First-principles data

formula; space group; functional; result
alpha-OsP4; -; r2SCAN with spin–orbit coupling; "hole-band spin splitting 0.00 meV; VB spin-splitting coefficient α 0.00 eV Å; conduction-band spin splitting Δc 0.00 meV; conduction-band spin-splitting coefficient α 0.00 eV Å"
RhPdSb; #129; r²SCAN; atomic volume 17.6 Å3/atom